{"formula": "3R-ZrCl2", "sg": "R3m", "xc": "r2SCAN+rVV10 shifted to the HSE06 gap", "real part of the refractive index at 589 nm with the electric field perpendicular to c": 5.00, "n_c(589 nm)": 2.33}
{"formula": "Pd2Pt3Ge2", "sg": "C2/m, No. 12", "xc": "r²SCAN", "absolute value of eQV_zz/h at the germanium nucleus [MHz]": 26.0, "highest ν_NQR(Ge) [MHz]": 4.25}